the gas-phase dissociation Mg(OH)(dmap)⁺ (rearranged) → Mg(dmap) + OH⁺, dmap: 1-dimethylamino-2-propoxo; ωB97M-V//ωB97X-D3(BJ) (remark: not checked against measurements); ΔE_diss(0 K): 9.93 eV
gas-phase dissociation Ni(allyl)(hfac)⁺ (rearranged) → Ni(hfac) + allyl⁺, hfac: hexafluoroacetylacetonato; ωB97M-V//ωB97X-D3(BJ) (remark: not checked against measurements); ΔE_diss(0 K): 2.18 eV